Calculated properties

DFT (r2SCAN) run on NaHf5Al4C8 (R-3m) finished: density = 8.34 g/cm³, energy above competing phases = 41 meV/atom, cohesive energy = 6.67 eV/atom, states at Fermi level = 0.06 per eV per atom
r2SCAN+rVV10 run on Ge7Te8 (Fm-3m) finished: density = 6.36 g/cm³, energy above competing phases = 59 meV/atom, cohesive energy = 3.24 eV/atom, states at Fermi level = 0.38 per eV per atom
r2SCAN+U run on ordered W0.5Mo0.5O3 (C2) finished: density = 5.72 g/cm³
DFT (r2SCAN) run on Zn2CaAs2 (P-3m1) finished: density = 5.12 g/cm³, energy above competing phases = -95 meV/atom, cohesive energy = 2.96 eV/atom; vs experimental value: density 5.06 g/cm³ (CaAl2Si2 type, X-ray density, X-ray diffraction)
r2SCAN+U run on V2Cu5O10 (P21/c) finished: density = 4.88 g/cm³, energy above competing phases = 9 meV/atom; vs experimental value: density 4.96 g/cm³ (stoiberite, calculated from X-ray cell)
DFT-PBEsol run on C40 niobium disilicide finished: density = 5.74 g/cm³, energy above competing phases = -231 meV/atom, states at Fermi level = 0.38 per eV per atom; vs experimental value: density 5.5 g/cm³ (hexagonal)
DFT (r2SCAN) run on Ti2GdTlO6 (Cmc21) finished: density = 7.15 g/cm³, energy above competing phases = 84 meV/atom, cohesive energy = 6.27 eV/atom
DFT (r2SCAN) run on MoWScB6 (R3m) finished: density = 7.72 g/cm³, energy above competing phases = 22 meV/atom, cohesive energy = 6.70 eV/atom, states at Fermi level = 0.19 per eV per atom
DFT (r2SCAN) run on Be2ScYB2 (P-3m1) finished: density = 3.75 g/cm³, cohesive energy = 5.00 eV/atom, states at Fermi level = 0.288 per eV per atom
DFT-PBEsol run on ScTi2W3C6 (R3m) finished: density = 10.31 g/cm³, energy above competing phases = 20 meV/atom, states at Fermi level = 0.22 per eV per atom
DFT (r2SCAN) run on Cu3Ga (Pm-3m) finished: density = 8.91 g/cm³, energy above competing phases = 10 meV/atom, cohesive energy = 3.73 eV/atom, states at Fermi level = 0.28 per eV per atom
r2SCAN+rVV10 run on BiIn2S4 (P4/nnc) finished: density = 4.98 g/cm³, energy above competing phases = 41 meV/atom, cohesive energy = 3.50 eV/atom
DFT (r2SCAN) run on NaAsP2S6 (P21) finished: density = 2.48 g/cm³, cohesive energy = 3.31 eV/atom
DFT (r2SCAN) run on Pt2SrB2C (I4/mmm) finished: density = 10.52 g/cm³, energy above competing phases = 39 meV/atom, cohesive energy = 6.09 eV/atom, states at Fermi level = 0.13 per eV per atom
DFT (r2SCAN) run on AlNi2Li (Fm-3m) finished: density = 5.64 g/cm³, energy above competing phases = 20 meV/atom, cohesive energy = 3.98 eV/atom, states at Fermi level = 0.34 per eV per atom
DFT (r2SCAN) run on ZnRh2Se4 (Fd-3m) finished: density = 6.83 g/cm³, energy above competing phases = 5 meV/atom, cohesive energy = 3.81 eV/atom
DFT (r2SCAN) run on TaNb6Al (Pm-3) finished: density = 8.88 g/cm³, cohesive energy = 6.40 eV/atom, states at Fermi level = 0.862 per eV per atom
DFT (r2SCAN) run on AlCdAsSe (P3m1) finished: density = 4.79 g/cm³, energy above competing phases = 18 meV/atom, cohesive energy = 3.19 eV/atom
DFT (r2SCAN) run on CrV2Si (Ama2) finished: density = 6.19 g/cm³, cohesive energy = 4.81 eV/atom, states at Fermi level = 0.455 per eV per atom
DFT (r2SCAN) run on YSbSe3 (Pnma) finished: density = 5.59 g/cm³, energy above competing phases = 42 meV/atom, cohesive energy = 4.05 eV/atom
DFT (r2SCAN) run on silver bismuth sulfide (C2/c) finished: density = 6.70 g/cm³, energy above competing phases = 10 meV/atom, cohesive energy = 3.07 eV/atom; vs experimental value: AgBiS2 (matildite, P-3m1): density 6.99 g/cm³ (calculated from X-ray cell)
r2SCAN+rVV10 run on rubidium carbodiimide (Immm) finished: density = 2.96 g/cm³, energy above competing phases = 31 meV/atom, cohesive energy = 4.37 eV/atom
DFT (r2SCAN) run on Pd2Li5As (P4/mmm) finished: density = 4.88 g/cm³, energy above competing phases = 109 meV/atom, cohesive energy = 2.88 eV/atom, states at Fermi level = 0.16 per eV per atom
DFT (r2SCAN) run on Bi6YS4 (R-3m) finished: density = 7.28 g/cm³, energy above competing phases = 149 meV/atom, cohesive energy = 3.25 eV/atom, states at Fermi level = 0.44 per eV per atom
DFT (r2SCAN) run on VLaN2 (I-42d) finished: density = 6.38 g/cm³, energy above competing phases = 276 meV/atom, cohesive energy = 5.74 eV/atom, states at Fermi level = 0.53 per eV per atom
DFT (r2SCAN) run on Ga3Sc2HO6F (P2/m) finished: density = 3.56 g/cm³, energy above competing phases = 50 meV/atom, cohesive energy = 5.41 eV/atom
DFT (r2SCAN) run on GaCs3OS2 (P21/c) finished: density = 4.11 g/cm³, energy above competing phases = -8 meV/atom, cohesive energy = 3.46 eV/atom
r2SCAN+rVV10 run on Heusler InPd2Er finished: density = 11.11 g/cm³, states at Fermi level = 0.455 per eV per atom
DFT (r2SCAN) run on Ga5Zn3Ba4 (P-6m2) finished: density = 5.28 g/cm³, energy above competing phases = 30 meV/atom, cohesive energy = 2.66 eV/atom, states at Fermi level = 0.53 per eV per atom
DFT (r2SCAN) run on SnPt9Ti2 (P-3m1) finished: density = 17.59 g/cm³, energy above competing phases = 19 meV/atom, cohesive energy = 6.02 eV/atom, states at Fermi level = 0.25 per eV per atom
DFT-PBEsol run on Mg2La7N8 (P-3m1) finished: density = 6.51 g/cm³, energy above competing phases = 3 meV/atom, states at Fermi level = 0.18 per eV per atom
DFT (r2SCAN) run on Al2NiMn (P4/mmm) finished: density = 5.48 g/cm³, energy above competing phases = 9 meV/atom, cohesive energy = 4.26 eV/atom, states at Fermi level = 0.46 per eV per atom